First-principles data

At the r2SCAN level, Cl6Cs2GaNa in Fm-3m shows an E_f of -1.9 eV atom⁻¹.
According to mBEEF, ordered Al0.8Ga0.2 in I4/m has an E_f of 0.0 eV atom⁻¹.